DFT results

| compound | system | theory | remark | Zn 1s BE shift (initial state only) vs. mean Zn BE of the defect-free film [eV] | Zn 1s BE shift (initial state only, same atom, defective minus pristine) [eV] |
|---|---|---|---|---|---|
| a-InGaZnO<sub>4</sub> at a low density of 5.53 g/cm³ | Zn atom (neighbours O at 1.86, 1.92, 2.08 and 2.09 Å; nearest metal Zn at 2.89 Å; 2.42 Å from the defect) at interstitial H (charge +1; as a hydroxyl; nearest metals Zn at 2.4 Å, Zn at 2.4 Å, Zn at 2.4 Å, Ga at 2.4 Å and In at 2.7 Å) | DFT (r2SCAN) | not checked against measurements; a learned potential made the glass; without the cell's charged background, about 0.2 eV higher per unit of positive charge; with the core hole its sign may differ | 0.30 | 0.54 |